formula	symmetry	case	theory	remark	result
L12 AgAu₃	Pm3̄m	copper substituting for silver, site fraction 1/8	DFT-LDA	-	D(E) averaged from about 0.4 eV below to about 0.4 eV above E_F 0.280 states/eV per atom
niobium monoxide	Pm3̄m	neutral interstitial hydrogen atom, 24 atoms per supercell	r2SCAN+rVV10	-	D(E) averaged from about 0.4 eV below to about 0.4 eV above E_F 0.345 states/eV per atom
AgTaS₃	Cmcm	niobium substituting for tantalum, site fraction 1/6	r²SCAN	-	D(E) averaged from about 0.4 eV below to about 0.4 eV above E_F 0.045 states/eV per atom
Ta3Ti2C5	C2/m	Nb substituting for Ta (site 1 of 2), 16.7% Nb	GGA-PBE	-	D(E) averaged from about 0.4 eV below to about 0.4 eV above E_F 0.300 states/eV per atom
delta-AuSn	P6₃/mmc	-	GGA-PBE	-	D(E) averaged from about 0.4 eV below to about 0.4 eV above E_F 0.345 states/eV per atom
TaMoN2	P3m1	C substituting for N (site 2 of 4), 1 in 16	r2SCAN+rVV10	-	D(E) averaged from about 0.4 eV below to about 0.4 eV above E_F 0.277 states/eV per atom
ZrVSe4	Pc	-	r²SCAN	-	D(E) averaged from about 0.4 eV below to about 0.4 eV above E_F 0.289 states/eV per atom; degree of spin polarisation around E_F 63.90 %; highest spin magnetic moment among all atomic sites 1.411 μ_B
MnB2	P6/mmm	neutral H interstitial, 24-atom cell	GGA-PBE	-	D(E) averaged from about 0.4 eV below to about 0.4 eV above E_F 0.302 states/eV per atom; degree of spin polarisation around E_F 5.50 %; total spin moment m_s of the cell 0.161 μ_B; highest spin magnetic moment among all atomic sites 2.223 μ_B
CoNiPd2Si8	Pmmm	-	DFT-LDA	-	D(E) averaged from about 0.4 eV below to about 0.4 eV above E_F 0.283 states/eV per atom
pyrite-type silicon diphosphide	Pa3̄	boron substituting for phosphorus, site fraction 1/16	DFT-LDA	-	D(E) averaged from about 0.4 eV below to about 0.4 eV above E_F 0.214 states/eV per atom
Nb₂CuAl	Pmmm	-	AM05	-	D(E) averaged from about 0.4 eV below to about 0.4 eV above E_F 0.641 states/eV per atom
In₂BAs₃	P3m1	biaxially strained by +3% in the ordered crystal's own (0001) plane	PBE+D3(BJ)	-	D(E) averaged from about 0.4 eV below to about 0.4 eV above E_F 0.087 states/eV per atom
Si5C3	P3m1	-	GFN1-xTB (tight binding)	-	D(E) averaged from about 0.4 eV below to about 0.4 eV above E_F 0.151 states/eV per atom; mixing energy relative to C and Si in the P63/mmc structure 269.5 meV per atom
NbW₂MoSe₈	Pmm2	-	PBE+D3(BJ)	-	D(E) averaged from about 0.4 eV below to about 0.4 eV above E_F 0.265 states/eV per atom
Co2Pd	P-6m2	Au substituting for Pd, 25% Au	DFT-LDA	-	D(E) averaged from about 0.4 eV below to about 0.4 eV above E_F 1.088 states/eV per atom; degree of spin polarisation around E_F -60.44 %; total spin moment m_s of the cell 14.44 μ_B; highest spin magnetic moment among all atomic sites 1.870 μ_B
SrSnP	P4/nmm	neutral Sr vacancy, 24-atom cell	r²SCAN	doubtful: the average over energy may be far from the value at the Fermi level itself, and can even change the other way	D(E) averaged from about 0.4 eV below to about 0.4 eV above E_F 0.292 states/eV per atom
CuTe	-	sheet	DFT-LDA	-	D(E) averaged from about 0.4 eV below to about 0.4 eV above E_F 0.336 states/eV per atom
ZrPtSi₂	Pmma	-	DFT-LDA	-	D(E) averaged from about 0.4 eV below to about 0.4 eV above E_F 0.520 states/eV per atom
Ga₄PbSi	R3m	arsenic substituting for lead, site fraction 1/4	GGA-PBEsol	-	D(E) averaged from about 0.4 eV below to about 0.4 eV above E_F 0.382 states/eV per atom
SnGeSe4	P2/m	-	rev-vdW-DF2	-	D(E) averaged from about 0.4 eV below to about 0.4 eV above E_F 0.363 states/eV per atom
HfTi₂N₃	I4/mmm	neutral nitrogen self-interstitial, 30 atoms per supercell	GGA-PBE	-	D(E) averaged from about 0.4 eV below to about 0.4 eV above E_F 0.334 states/eV per atom
InBP₂	R3m	carbon substituting for phosphorus (3-fold site), ε_biaxial = -1%, strain plane (0001) in the ordered-cell basis, doping level 1/14	PBE+D3	-	D(E) averaged from about 0.4 eV below to about 0.4 eV above E_F 0.178 states/eV per atom
Ga₂AlN₂P	P3m1	oxygen substituting for nitrogen (site 4 of 4), site fraction 1/12	GGA-PBE	-	D(E) averaged from about 0.4 eV below to about 0.4 eV above E_F 0.100 states/eV per atom
silver aluminum telluride	R3̄m	-	GGA-PBEsol	-	D(E) averaged from about 0.4 eV below to about 0.4 eV above E_F 0.322 states/eV per atom
HfTiBN	R3m	carbon substituting for nitrogen, doped with 14.3% carbon	MS2	-	D(E) averaged from about 0.4 eV below to about 0.4 eV above E_F 0.232 states/eV per atom
Hf₂CuZnSi₄	P4̄m2	gallium substituting for zinc, site fraction 1/4	GGA-PBEsol	-	D(E) averaged from about 0.4 eV below to about 0.4 eV above E_F 0.186 states/eV per atom
S-phase MgCuAl₂	-	-	r2SCAN+D3(BJ)-ATM	-	D(E) averaged from about 0.4 eV below to about 0.4 eV above E_F 0.245 states/eV per atom
Si₄CGe₃	Amm2	antimony substituting for silicon (next to 2 C), site fraction 1/16	GFN1-xTB (tight binding)	-	D(E) averaged from about 0.4 eV below to about 0.4 eV above E_F 0.183 states/eV per atom
IrPt₃	Pm3̄m	-	GGA-PBEsol	-	D(E) averaged from about 0.4 eV below to about 0.4 eV above E_F 1.406 states/eV per atom; direction-averaged Drude plasma frequency 8.229 eV; orientation-averaged ρλ product 4.041 10⁻¹⁶ Ω m²; mixing energy relative to Pt and Ir in the Fm3̄m structure 77.31 meV per atom
YNi5	P6/mmm	Fe substituting for Ni (6-fold site), 10% Fe	GGA-PBE	-	D(E) averaged from about 0.4 eV below to about 0.4 eV above E_F 1.094 states/eV per atom; degree of spin polarisation around E_F -38.21 %; total spin moment m_s of the cell 5.278 μ_B; highest spin magnetic moment among all atomic sites 2.523 μ_B
vanadium nitride	P6₃/mmc	sulfur substituting for nitrogen, doped with 25% sulfur	rSCAN	-	D(E) averaged from about 0.4 eV below to about 0.4 eV above E_F 0.628 states/eV per atom
Fe2PtNi	P2/m	-	GGA-PBE	-	D(E) averaged from about 0.4 eV below to about 0.4 eV above E_F 0.982 states/eV per atom; degree of spin polarisation around E_F -53.05 %; highest spin magnetic moment among all atomic sites 2.853 μ_B